Calculated properties

monoclinic CrMn4O8 in C2/m, neutral manganese self-interstitial, pure-element reservoirs, 26-atom supercell by r²SCAN+rVV10 (remark: not the ground state) -> energy of formation -2.83 eV
orthorhombic AuLaBaTe3 in Cmcm, neutral antisite tellurium on the gold sublattice, pure-element reservoirs, 36-atom supercell by DFT (PBEsol) -> energy of formation 1.49 eV
rhombohedral Sn6Ag12Au in R-3, neutral silver self-interstitial, pure-element reservoirs, 38-atom supercell by r2SCAN meta-GGA -> energy of formation -0.14 eV
tetragonal ordered W0.125Mo0.875 in P4/mmm, neutral molybdenum vacancy (site 1 of 4), supercell size: 32 atoms, chemical potential limit: W-rich by MACE-MPA-0 (machine-learned potential) -> energy of formation 2.87 eV
orthorhombic Zn3AgBa2 in Fmmm, neutral barium vacancy (next to 2 Ag and 10 Zn), pure-element reservoirs, 24-atom supercell by WC (remark: doubtful: it includes the strain energy of another functional's geometry) -> energy of formation 4.41 eV
Ga2Al2TeSe3 in P3m1, neutral Al vacancy (site 2 of 4), 48-atom cell, from the pure elements by r²SCAN+D3(BJ) -> energy of formation 3.16 eV
WMoGe4 in Cmmm, neutral W vacancy, 36-atom cell, from the pure elements by HSE06 hybrid DFT (remark: doubtful: it includes the strain energy of another functional's geometry) -> energy of formation 1.97 eV
rhombohedral ordered Mg0.5Zn0.5Se0.5Te0.5 in R3m, neutral antisite selenium on the tellurium sublattice, pure-element reservoirs, 28-atom supercell by DFT (PBEsol) -> energy of formation -0.91 eV
HgZnS2 in Pm, neutral S vacancy (site 4 of 6), 24-atom cell, from the pure elements by r2SCAN meta-GGA -> energy of formation 2.19 eV
MgWRh6 in P4/mmm, neutral W-on-Rh antisite (site 1 of 2), 32-atom cell, from the pure elements by OFR2 (remark: doubtful: it includes the strain energy of another functional's geometry) -> energy of formation 0.64 eV
trigonal BiK3As6Se12 in P-3, neutral selenium vacancy (4-fold site), pure-element reservoirs, 44-atom supercell by DFT (PBEsol) -> energy of formation 1.10 eV
monoclinic Al9Ag2Ca3 in C2/m, neutral interstitial nitrogen atom, pure-element reservoirs, 28-atom supercell by MS-PBEl (remark: doubtful: it includes the strain energy of another functional's geometry) -> energy of formation -0.62 eV
Zn6S2SeTe3 in Cm, neutral S interstitial, 36-atom cell, from the pure elements by r²SCAN+D3(BJ)+SOC (remark: doubtful: it includes the strain energy of another functional's geometry) -> energy of formation 0.41 eV
trigonal MnZr3Sc3As2 in P31m, neutral antisite manganese on the scandium sublattice, pure-element reservoirs, 27-atom supercell by r2SCAN meta-GGA (remark: doubtful: it includes the strain energy of another functional's geometry) -> energy of formation 0.42 eV
In5NP4 in I-4, neutral N-on-P antisite, 30-atom cell, from the pure elements by HSE06 hybrid DFT (remark: doubtful: it includes the strain energy of another functional's geometry) -> energy of formation 1.69 eV
tetragonal Ni2CoMoSi5 in I-4m2, neutral antisite molybdenum on the cobalt sublattice, pure-element reservoirs, 45-atom supercell by AM05 (remark: doubtful: it includes the strain energy of another functional's geometry) -> energy of formation 2.14 eV
cubic ordered Cd0.75Zn0.25Se in P-43m, neutral zinc self-interstitial, pure-element reservoirs, 32-atom supercell by DFT (PBEsol) -> energy of formation 1.77 eV
orthorhombic ordered Sc0.4In0.4Ga0.2N in Immm, neutral interstitial fluorine atom, pure-element reservoirs, 30-atom supercell by r²SCAN+SOC (remark: doubtful: it includes the strain energy of another functional's geometry) -> energy of formation -0.76 eV
cubic SnZrBa2O6 in Fm-3m, neutral interstitial lithium atom, pure-element reservoirs, 40-atom supercell by rev-vdW-DF2 (remark: doubtful: it includes the strain energy of another functional's geometry) -> energy of formation 2.74 eV
CoNi3Cu4 in Cmm2, neutral Cu vacancy (site 3 of 3), 32-atom cell, from the pure elements by DFT (PBEsol) -> energy of formation 1.61 eV
H4CuBO4Cl in P4/n, neutral B vacancy, 44-atom cell, from the pure elements by HSE06 hybrid DFT (remark: doubtful: it includes the strain energy of another functional's geometry) -> energy of formation 12.30 eV
Sc8SiAs3Te4 in R-3m, neutral As vacancy, 32-atom cell, from the pure elements by HSE06 hybrid DFT (remark: doubtful: it includes the strain energy of another functional's geometry) -> energy of formation 4.33 eV
monoclinic CdAgKS2 in P2/c, neutral sulfur self-interstitial, pure-element reservoirs, 30-atom supercell by DFT-LDA (remark: doubtful: it relaxed to a cell whose proportions differ from the given one's by over 8%) -> energy of formation 0.55 eV
VTi3C3N in R3m, neutral C vacancy (site 1 of 3), 32-atom cell, from the pure elements by r2SCAN meta-GGA -> energy of formation 1.33 eV
trigonal IrMgRbCl6 in P312, neutral magnesium self-interstitial, pure-element reservoirs, 27-atom supercell by r²SCAN+rVV10 -> energy of formation -0.69 eV
cubic BiCu7O12 in Im-3, neutral copper vacancy (6-fold site), pure-element reservoirs, 40-atom supercell by PET-OMat-S (machine-learned potential) -> energy of formation 3.00 eV
hexagonal Zn3Au2PdZr3 in P-62m, neutral interstitial hydrogen atom, pure-element reservoirs, 27-atom supercell by HSE06 hybrid DFT (remark: doubtful: it includes the strain energy of another functional's geometry) -> energy of formation -0.09 eV
monoclinic Hf6CN5 in P2/m, neutral interstitial oxygen atom, pure-element reservoirs, 24-atom supercell by r²SCAN+rVV10 (remark: doubtful: it includes the strain energy of another functional's geometry) -> energy of formation -0.76 eV
HgGeTe in P3m1, neutral Ge vacancy, 27-atom cell, from the pure elements by r²SCAN-L (remark: doubtful: it includes the strain energy of another functional's geometry) -> energy of formation 0.32 eV
Cu2Cr3SbSe8 in R-3m, neutral Cr-on-Cu antisite, 28-atom cell, from the pure elements by DFT (PBEsol) -> energy of formation 0.32 eV
trigonal GaBAs2 in P3m1, neutral antisite boron on the gallium sublattice (site 1 of 3), pure-element reservoirs, 48-atom supercell by HSE06 hybrid DFT (remark: doubtful: it includes the strain energy of another functional's geometry) -> energy of formation 0.59 eV
hexagonal ordered Hf0.25Zr0.75N in P-6m2, neutral nitrogen vacancy (next to 6 Zr), pure-element reservoirs, 32-atom supercell by r²SCAN+D3(BJ)-ATM -> energy of formation 3.90 eV